Simulation summary

| formula | space group | method | result |
|---|---|---|---|
| SnZn4Ag3Ba2 | P-4m2, tetragonal | r2SCAN | theoretical band gap 0.00 eV |
| C2H15MgNO11S | P-1, triclinic | r²SCAN+rVV10 | electron effective mass along an axis tilted 30 degrees from [1−1−1] 7.1 m_0; electron effective mass along an axis tilted 14 degrees from [101] 8.5 m_0; m_e* at 20° from the (010) plane normal 14 m_0 |
| Fe2CeGe2 | I4/mmm, tetragonal | r2SCAN | average Bader charge of Ce 1.46 e; average Bader charge of Fe 0.19 e; average Bader charge of Ge -0.93 e |
| Co3Zr2 | Cmce, orthorhombic | r2SCAN | density of states at the Fermi energy 0.72 per eV per atom |